A loss peak (mostly the antisymmetric deformation of CH3 bonded to Si) in the infrared difference spectrum (after less before, reacting groups only, field normal to the surface, 20 cm-1 line width) of the step O-SiMe3* + AlMe3 → O-AlMe2* + SiMe4 (earlier: SiMe3(NMe2) binds at O-H and loses NMe2 as HNMe2) on (101)-oriented alpha-cristobalite SiO2 with 4.9 Q3 Si-OH surface sites per nm² (cell area 1.6 nm²) was studied in r2SCAN+rVV10 (remark: such values missed their lab check in r2SCAN+rVV10; the product may have lower forms), where its harmonic wavenumber equals 1464 cm-1.